Calculated properties

| Crystal | Symmetry | System | Theory | Result |
|---|---|---|---|---|
| InSbTeO6 | P312 | - | DFT (r2SCAN) | lowest optical phonon at the zone centre (negative if imaginary) 43.52 cm⁻¹ |
| CaNi2AgZn2 | P-3m1 | on the lattice of CaAu2AgZn2 | hybrid DFT (HSE06) | lowest optical phonon at the zone centre (negative if imaginary) 55.43 cm⁻¹ |
| LaAgZnAl2 | I-4m2, No. 119 | - | DFT (PBEsol) | lowest optical phonon at the zone centre (negative if imaginary) 59.91 cm⁻¹; resistivity from phonons at 300 K (in the basal plane) 17.38 μΩ cm; resistivity from phonons at 300 K (along c) 14.82 μΩ cm; electron-phonon coupling constant λ 0.360; electrons' mean free path at 300 K 8.896 nm |
| BiInS3 | Cmc21, No. 36 | - | DFT (LDA) | lowest optical phonon at the zone centre (negative if imaginary) 25.23 cm⁻¹ |